Computed values

formula  space group  system  functional  remark  result
a-SiO2 with 2.1 OSiMe3/nm² and 2.1 OH/nm²  -  Br atom (bonded to Hf; Br-Hf 2.56 Å; one of 2 alike) of intact adsorbed HfBr4, θ = 0.69 nm⁻²  HSE06 ΔSCF on r²SCAN+rVV10 geometries  its lab check passed, but had no case like this; one small patch, and a learned potential made the glass; the surface is metastable, as it has a lower form  Br 3d5/2 core ionization energy (relative to the vacuum level of the surface with no adsorbate, calibrated using one experimental peak) 73.39 eV
silver  Fm-3m, No. 225  isolated 1.19 nm thick (111) slab, 5 layers of atoms, upper face decorated with ordered fluorine adatoms (6.9 nm⁻²), J ∥ [1-21], T = 300 K  PBEsol on rescaled r²SCAN geometries  not checked against measurements  ballistic conductance per unit width 10.4 G₀/nm; ballistic conductance per unit cross-sectional area 0.690 ×10¹⁵ S/m²; per-area ballistic conductance ratio (G/A)/(G/A)_bulk 0.779; electrical conductivity normalized to the bulk value for the same constant relaxation time 0.585; ballistic conductance relative to the clean film along the same crystal direction 0.794